DFT results

According to PET-OMAD-S (machine-learned potential), Zn substituting for Au in NbAu2 (P6/mmm) (1 in 18) has a substitution energy of -0.1 eV. At the BEEF-vdW level, an O-on-H substitution (OH) in perovskite LiNiH₃ (1 out of 24) shows a substitution energy of -1.8 eV. According to optB88-vdW, the (001) surface of Ca3Au4Ge2 (C2/m) (15.9 Å film) has a density of states within about 0.2 eV of the Fermi level of 0.493 states/eV per atom. At the N12 level, the neutral Nb vacancy (VNb) in Ti₂NbZn intermetallic (P4/mmm) (supercell size: 32 atoms) shows a density of states within about 0.4 eV of the Fermi level of 1.182 states/eV per atom.